tetragonal LaScSn6 [P4/mmm] | DFT-r2SCAN | electric field gradient (EFG) V_zz at lanthanum nuclei: 2.90 ×10²¹ V/m² | quadrupole asymmetry parameter for lanthanum: 0.00 | La NQCC (absolute value): 14.4 MHz | highest-frequency La NQR line: 3.09 MHz | electric field gradient (EFG) V_zz at scandium nuclei: -0.66 ×10²¹ V/m² | quadrupole asymmetry parameter for scandium: 0.00
monoclinic C19H18O [C2] | r²SCAN+rVV10 | electric field gradient (EFG) V_zz at oxygen nuclei: -17.5 ×10²¹ V/m² | quadrupole asymmetry parameter for oxygen: 0.15 | O NQCC (absolute value): 10.8 MHz | highest-frequency O NQR line: 3.23 MHz
cubic InHfF6 [Fm-3m] | DFT-r2SCAN | electric field gradient (EFG) V_zz at indium nuclei: 0.00 ×10²¹ V/m² | electric field gradient (EFG) V_zz at hafnium nuclei: 0.143 ×10²¹ V/m² | quadrupole asymmetry parameter for hafnium: 0.00 | Hf NQCC (absolute value): 11.6 MHz | highest-frequency Hf NQR line: 2.49 MHz | electric field gradient (EFG) V_zz at fluorine nuclei: 7.38 ×10²¹ V/m²
monoclinic LiPaTa2O8 [C2/m] | DFT-r2SCAN | electric field gradient (EFG) V_zz at tantalum nuclei: 24.9 ×10²¹ V/m² | quadrupole asymmetry parameter for tantalum: 0.45 | Ta NQCC (absolute value): 1908 MHz | highest-frequency Ta NQR line: 400 MHz
hexagonal tin [P6/mmm] | DFT-r2SCAN | electric field gradient (EFG) V_zz at tin nuclei: -8.26 ×10²¹ V/m² | quadrupole asymmetry parameter for tin: 0.00
trigonal AgNiAuF6 [P-31c] | r²SCAN+U | electric field gradient (EFG) V_zz at fluorine nuclei: -11.3 ×10²¹ V/m² | quadrupole asymmetry parameter for fluorine: 0.91
orthorhombic Ni2SnBi [Pmmn] | DFT-r2SCAN | electric field gradient (EFG) V_zz at bismuth nuclei: 15.6 ×10²¹ V/m² | quadrupole asymmetry parameter for bismuth: 0.27 | Bi NQCC (absolute value): 159 MHz | highest-frequency Bi NQR line: 26.4 MHz
orthorhombic Rb2CaCdP2 [Ibam] | r²SCAN+rVV10 | electric field gradient (EFG) V_zz at rubidium nuclei: -3.35 ×10²¹ V/m² | quadrupole asymmetry parameter for rubidium: 0.40 | Rb NQCC (absolute value): 10.8 MHz | highest-frequency Rb NQR line: 5.55 MHz | electric field gradient (EFG) V_zz at calcium nuclei: 2.74 ×10²¹ V/m² | quadrupole asymmetry parameter for calcium: 0.07
orthorhombic YAu7Zn5 [Imm2] | DFT-r2SCAN | electric field gradient (EFG) V_zz at yttrium nuclei: -1.57 ×10²¹ V/m² | quadrupole asymmetry parameter for yttrium: 0.31
tetragonal TiAgAl2 [P4/mmm] | DFT-r2SCAN | electric field gradient (EFG) V_zz at titanium nuclei: 3.79 ×10²¹ V/m² | quadrupole asymmetry parameter for titanium: 0.00 | Ti NQCC (absolute value): 22.6 MHz | highest-frequency Ti NQR line: 4.85 MHz | electric field gradient (EFG) V_zz at silver nuclei: 2.27 ×10²¹ V/m² | quadrupole asymmetry parameter for silver: 0.00
monoclinic C6O10N10F2 [P21/c] | r²SCAN+rVV10 | electric field gradient (EFG) V_zz at fluorine nuclei: 29.6 ×10²¹ V/m² | quadrupole asymmetry parameter for fluorine: 0.04
tetragonal Sr2Rh4PtSn3 [P-4m2] | DFT-r2SCAN | electric field gradient (EFG) V_zz at strontium nuclei: -1.32 ×10²¹ V/m² | quadrupole asymmetry parameter for strontium: 0.22 | Sr NQCC (absolute value): 9.76 MHz | highest-frequency Sr NQR line: 1.62 MHz
orthorhombic V3Mn4Ge [Pmmm] | DFT-r2SCAN | electric field gradient (EFG) V_zz at germanium nuclei: 5.54 ×10²¹ V/m² | quadrupole asymmetry parameter for germanium: 0.03 | Ge NQCC (absolute value): 26.2 MHz | highest-frequency Ge NQR line: 4.37 MHz
Li2CeSe3 [C2/m] | DFT-r2SCAN | electric field gradient (EFG) V_zz at cerium nuclei: 3.15 ×10²¹ V/m² | quadrupole asymmetry parameter for cerium: 0.05
rhombohedral ordered Na0.5Li2.5Sn2 [R3m] | DFT-r2SCAN | electric field gradient (EFG) V_zz at sodium nuclei: 0.43 ×10²¹ V/m² | quadrupole asymmetry parameter for sodium: 0.00 | Na NQCC (absolute value): 1.09 MHz | highest-frequency Na NQR line: 0.547 MHz
tetragonal CaPdCuSi2 [I-4m2] | DFT-r2SCAN | electric field gradient (EFG) V_zz at silicon nuclei: 0.97 ×10²¹ V/m² | quadrupole asymmetry parameter for silicon: 0.18
K4HfTe4 [P42/nmc] | r²SCAN+rVV10 | electric field gradient (EFG) V_zz at potassium nuclei: 0.63 ×10²¹ V/m² | quadrupole asymmetry parameter for potassium: 0.93 | K NQCC (absolute value): 0.920 MHz | highest-frequency K NQR line: 0.522 MHz | electric field gradient (EFG) V_zz at hafnium nuclei: 3.32 ×10²¹ V/m² | quadrupole asymmetry parameter for hafnium: 0.00
tetragonal CeTiGe [I4/mmm] | DFT-r2SCAN | electric field gradient (EFG) V_zz at titanium nuclei: 0.78 ×10²¹ V/m² | quadrupole asymmetry parameter for titanium: 0.88 | Ti NQCC (absolute value): 4.69 MHz | highest-frequency Ti NQR line: 0.920 MHz | electric field gradient (EFG) V_zz at germanium nuclei: 0.44 ×10²¹ V/m² | quadrupole asymmetry parameter for germanium: 0.00
Ca8Cu2Ga [Cm] | DFT-r2SCAN | electric field gradient (EFG) V_zz at copper nuclei: 1.00 ×10²¹ V/m² | quadrupole asymmetry parameter for copper: 0.86 | Cu NQCC (absolute value): 5.30 MHz | highest-frequency Cu NQR line: 2.95 MHz | electric field gradient (EFG) V_zz at gallium nuclei: 2.84 ×10²¹ V/m² | quadrupole asymmetry parameter for gallium: 0.05
trigonal NaCaMnBr6 [P312] | r²SCAN+U+rVV10 | electric field gradient (EFG) V_zz at sodium nuclei: -0.06 ×10²¹ V/m² | quadrupole asymmetry parameter for sodium: 0.00 | Na NQCC (absolute value): 0.141 MHz | highest-frequency Na NQR line: 0.070 MHz | electric field gradient (EFG) V_zz at calcium nuclei: 0.82 ×10²¹ V/m² | quadrupole asymmetry parameter for calcium: 0.00
monoclinic magnesium tungstate [C2/c] | DFT-r2SCAN | electric field gradient (EFG) V_zz at magnesium nuclei: 4.13 ×10²¹ V/m² | quadrupole asymmetry parameter for magnesium: 0.62 | Mg NQCC (absolute value): 19.8 MHz | highest-frequency Mg NQR line: 5.59 MHz | electric field gradient (EFG) V_zz at tungsten nuclei: 25.4 ×10²¹ V/m² | quadrupole asymmetry parameter for tungsten: 0.62
trigonal Sr2PdAl6 [P-3m1] | DFT-r2SCAN | electric field gradient (EFG) V_zz at strontium nuclei: 2.16 ×10²¹ V/m² | quadrupole asymmetry parameter for strontium: 0.00 | Sr NQCC (absolute value): 15.9 MHz | highest-frequency Sr NQR line: 2.66 MHz | electric field gradient (EFG) V_zz at palladium nuclei: -2.13 ×10²¹ V/m² | quadrupole asymmetry parameter for palladium: 0.00
Sc2Rh2Zn [Immm] | DFT-r2SCAN | electric field gradient (EFG) V_zz at zinc nuclei: 9.86 ×10²¹ V/m² | quadrupole asymmetry parameter for zinc: 0.49 | Zn NQCC (absolute value): 29.1 MHz | highest-frequency Zn NQR line: 8.37 MHz
La2CS [R-3m] | DFT-r2SCAN | electric field gradient (EFG) V_zz at lanthanum nuclei: 0.03 ×10²¹ V/m² | electric field gradient (EFG) V_zz at carbon nuclei: 0.47 ×10²¹ V/m² | quadrupole asymmetry parameter for carbon: 0.00 | electric field gradient (EFG) V_zz at sulfur nuclei: 0.16 ×10²¹ V/m² | quadrupole asymmetry parameter for sulfur: 0.00 | S NQCC (absolute value): 0.276 MHz
BaPt2Ga4 [Immm] | DFT-r2SCAN | electric field gradient (EFG) V_zz at barium nuclei: -1.83 ×10²¹ V/m² | quadrupole asymmetry parameter for barium: 0.46 | Ba NQCC (absolute value): 10.5 MHz | highest-frequency Ba NQR line: 5.42 MHz | electric field gradient (EFG) V_zz at gallium nuclei: 1.58 ×10²¹ V/m² | quadrupole asymmetry parameter for gallium: 0.26
rhombohedral La2SiTe [R-3m] | r²SCAN+rVV10 | electric field gradient (EFG) V_zz at lanthanum nuclei: 0.26 ×10²¹ V/m² | quadrupole asymmetry parameter for lanthanum: 0.00 | La NQCC (absolute value): 1.31 MHz | highest-frequency La NQR line: 0.282 MHz | electric field gradient (EFG) V_zz at silicon nuclei: 0.32 ×10²¹ V/m² | quadrupole asymmetry parameter for silicon: 0.00
monoclinic PdAsSe3 [P21/m] | r²SCAN+rVV10 | electric field gradient (EFG) V_zz at arsenic nuclei: -6.24 ×10²¹ V/m² | quadrupole asymmetry parameter for arsenic: 0.12 | As NQCC (absolute value): 46.9 MHz | highest-frequency As NQR line: 23.5 MHz
orthorhombic ZrFe4Ge2 [Pnnm] | DFT-r2SCAN | electric field gradient (EFG) V_zz at zirconium nuclei: -5.53 ×10²¹ V/m² | quadrupole asymmetry parameter for zirconium: 0.65 | Zr NQCC (absolute value): 23.6 MHz | highest-frequency Zr NQR line: 6.60 MHz | electric field gradient (EFG) V_zz at germanium nuclei: 2.01 ×10²¹ V/m² | quadrupole asymmetry parameter for germanium: 0.72
triclinic CrH16C8O2Br2 [P-1] | r²SCAN+rVV10 | electric field gradient (EFG) V_zz at chromium nuclei: -4.77 ×10²¹ V/m² | quadrupole asymmetry parameter for chromium: 0.64 | Cr NQCC (absolute value): 17.3 MHz | highest-frequency Cr NQR line: 9.22 MHz | electric field gradient (EFG) V_zz at oxygen nuclei: -20.0 ×10²¹ V/m² | quadrupole asymmetry parameter for oxygen: 0.69
monoclinic SrZnAl [C2/m] | DFT-r2SCAN | electric field gradient (EFG) V_zz at strontium nuclei: 3.16 ×10²¹ V/m² | quadrupole asymmetry parameter for strontium: 0.04 | Sr NQCC (absolute value): 23.3 MHz | highest-frequency Sr NQR line: 3.88 MHz | electric field gradient (EFG) V_zz at zinc nuclei: -2.62 ×10²¹ V/m² | quadrupole asymmetry parameter for zinc: 0.77
Rh2InGa [P4/mmm] | DFT-r2SCAN | electric field gradient (EFG) V_zz at gallium nuclei: -1.36 ×10²¹ V/m² | quadrupole asymmetry parameter for gallium: 0.00 | Ga NQCC (absolute value): 5.63 MHz | highest-frequency Ga NQR line: 2.82 MHz
orthorhombic Rb5H4Cl [Immm] | r²SCAN+rVV10 | electric field gradient (EFG) V_zz at chlorine nuclei: 0.89 ×10²¹ V/m² | quadrupole asymmetry parameter for chlorine: 0.78 | Cl NQCC (absolute value): 1.75 MHz | highest-frequency Cl NQR line: 0.960 MHz